MnNi5 (No. 65), (010) face, 5.2-Å-thick slab / HSEsol (remark: doubtful: it includes the strain energy of another functional's geometry) / surface energy 2.32 J/m2
MoSi6Zr2 (No. 21), (001) face, 13.4-Å-thick slab / PET-OMat-S (machine-learned potential) / surface energy 1.35 J/m2
IrO2 (No. 136), lithium replacing iridium (Li_Ir), sublattice concentration 1/8 / HSEsol / density of states within about 0.4 eV of the Fermi level 0.277 states/eV per atom
kagome-staircase Ni3O8V2, iridium replacing vanadium (Ir_V), sublattice concentration 1/4 / PBEsol+DMFT / largest lasting moment of a d shell in the paramagnet 1.845 μB / largest instantaneous moment of a d shell 1.894 μB
Cu3LiMnS4 (No. 215), neutral lithium-on-manganese antisite defect (Li_Mn), supercell of 36 atoms / DFT (PBEsol) / net spin moment of the cell 6.011 μB / largest spin moment on one atom 2.238 μB
CaHPZn (No. 186), (11-20) face, 6.0-Å-thick slab / DFT (PBEsol) / electron affinity 3.26 eV
C2Ta3 (No. 166) / r2SCAN-L / density of states within about 0.4 eV of the Fermi level 0.332 states/eV per atom
Au3GaSn (No. 11), (100) face, 10.9-Å-thick slab / DFT (PBEsol) / density of states within about 0.2 eV of the Fermi level 0.299 states/eV per atom
PbSe6Sn5 (No. 12) / DFT-LDA (remark: doubtful: it includes the strain energy of another functional's geometry) / formation energy -0.44 eV/atom
NTi, scandium replacing titanium (Sc_Ti), 3.7% Sc doping / LAK / density of states within about 0.4 eV of the Fermi level 0.397 states/eV per atom
IrIn3 (P42/mnm), Ge substituting for In (8-fold site), 1 in 24 / PET-OMAD-S (machine-learned potential) / substitution energy 0.57 eV
GeIrTi (No. 190), niobium replacing titanium (Nb_Ti), sublattice concentration 1/12 / HSE06 hybrid DFT / density of states within about 0.4 eV of the Fermi level 0.227 states/eV per atom
orthorhombic EuF3, (010) face, 10.5-Å-thick slab / HSE06 hybrid DFT (remark: doubtful) / ionization potential 10.40 eV
Hf2S5TaTe (No. 156), selenium replacing sulfur (Se_S) (site 4 of 5), sublattice concentration 1/20 / r2SCAN+D3(BJ) / lattice constant a 3.584 Å / lattice constant c 18.28 Å / mean distance from the doped site to its 3 nearest neighbours 2.651 Å / change in volume per atom 0.608 %
BaO5Se2 (No. 15) / OFR2 / hole mass (harmonic mean over directions) 1.443 m_e
Sb2Se2Te (No. 160) / rVV10 / calculated widest gap near the Fermi level 0.288 eV / calculated gap between filled and empty levels 0.288 eV
B2Fe3Zr (No. 191) / MACE-MPA-0 (machine-learned potential) / shear modulus (Hill average) 126.5 GPa / Young's modulus (Hill average) 322.0 GPa / elastic constant C11 353.0 GPa / elastic constant C12 144.2 GPa / elastic constant C13 188.2 GPa / elastic constant C33 389.9 GPa
Hf2Pt3 (No. 139), (001) face, 21.8-Å-thick slab / DFT (PBEsol) / density of states within about 0.2 eV of the Fermi level 0.672 states/eV per atom
Sn3Ge13 (Cm), Sb substituting for Sn (site 1 of 3), 1 in 6 / MACE-MPA-0 (machine-learned potential) / substitution energy 0.11 eV
RuRhAl12 (Amm2), neutral B interstitial, 28-atom cell / rVV10 / density of states within about 0.4 eV of the Fermi level 0.327 states/eV per atom
CrRhPt14 (P4/mmm), neutral Pt vacancy (site 1 of 5), 32-atom cell / PBEsol+DMFT / largest lasting moment of a d shell in the paramagnet 2.918 μB / largest instantaneous moment of a d shell 3.333 μB
Ga3PAsSb (P-4m2), Bi substituting for As, 1 in 4 / DFT (PBEsol) / substitution energy 1.02 eV
AgRhTe4 (No. 10), (100) face, 20.5-Å-thick slab / HSE06 hybrid DFT / calculated band gap 0.00 eV
MgZr2Pt2 (P4/mbm), neutral Pt-on-Zr antisite, 30-atom cell / r2SCAN meta-GGA / density of states within about 0.4 eV of the Fermi level 0.625 states/eV per atom